Simulation summary

Calculations on CsCl-type cobalt monosilicide with revPBE (remark: doubtful: it includes the strain energy of another functional's geometry) yield a total energy with respect to the P213 structure of 202.5 meV/atom.
Calculations on ruthenium monosilicide (RuSi) (space group Fm-3m, cubic) with LDA (remark: doubtful: it includes the strain energy of another functional's geometry) yield a total energy with respect to the P213 structure of 697.8 meV/atom.
Calculations on NiSi (space group P63/mmc) (started as wurtzite) with GGA-PBE (remark: doubtful: it includes the strain energy of another functional's geometry) yield a total energy with respect to the P213 structure of 376.0 meV/atom.